First-principles data

cubic Hg₃SI (space group Pm3̄m)
functional: PET-OMAD-S (machine-learned potential)
shear modulus (Hill average): 0.88 GPa
Young's modulus (Hill average): 2.63 GPa
elastic constant C11: 30.94 GPa
elastic constant C12: 30.58 GPa
elastic constant C44: 2.16 GPa